Calculated properties

Ba2Se3 (P-1)
functional: HISS
calculated band-gap energy: 2.41 eV